Computed values

| compound | method | remark | result |
|---|---|---|---|
| a-Al₀.₉P₀.₁O₁.₆/GaN interface | r2SCAN with hybrid band edges | a learned potential made the glass | VBO (barrier for holes) 1.50 eV |
| a-BaO/GaN interface | r2SCAN with hybrid band edges | a learned potential made the glass | VBO (barrier for holes) -0.112 eV |
| Nb3Si on amorphous HfO2 | r2SCAN with HSE06 band edges | a learned potential made the glass; doubtful | hole barrier height 4.09 eV |
| MnW on top of a-Al₂O₃ | r2SCAN with HSE06 band edges | a learned potential made the glass; doubtful | hole barrier height 4.28 eV |
| a-Hf₀.₈Mg₀.₂O₁.₈/GaN interface | r2SCAN with hybrid band edges | a learned potential made the glass | VBO (barrier for holes) 1.06 eV |
| AlNb on top of a-HfO₂ | r2SCAN with HSE06 band edges | a learned potential made the glass; doubtful | hole barrier height 4.23 eV |
| Ir₃Ni on top of a-Al₂O₃ | r2SCAN with HSE06 band edges | a learned potential made the glass; doubtful | hole barrier height 3.44 eV |
| Bi3Ir on amorphous HfO2 | r2SCAN with HSE06 band edges | a learned potential made the glass; doubtful | hole barrier height 3.52 eV |
| Sn₃Tc on top of a-ZrO₂ | r2SCAN with HSE06 band edges | a learned potential made the glass; doubtful | hole barrier height 3.64 eV |
| PrHg(100)/PbS(100) contact | r2SCAN+rVV10 with HSE06 band edges | this method failed a lab check: a barrier's change between two metals on one substrate; 4f levels left out | hole barrier height 0.262 eV |
| Mo₃Pt on top of a-HfO₂ | r2SCAN with HSE06 band edges | a learned potential made the glass; doubtful | hole barrier height 3.81 eV |
| a-Sr₀.₇Si₀.₃O₁.₃/GaN interface | r2SCAN with hybrid band edges | a learned potential made the glass | VBO (barrier for holes) 0.637 eV |
| CaPt on amorphous Al2O3 | r2SCAN with HSE06 band edges | a learned potential made the glass; doubtful | hole barrier height 4.96 eV |
| Au₃Zr on top of a-ZrO₂ | r2SCAN with HSE06 band edges | a learned potential made the glass; doubtful | hole barrier height 3.90 eV |
| IrLu on top of a-Al₂O₃ | r2SCAN with HSE06 band edges | a learned potential made the glass; doubtful | hole barrier height 4.66 eV |
| ReTc on top of a-SiO₂ | r2SCAN with HSE06 band edges | a learned potential made the glass; doubtful | hole barrier height 5.08 eV |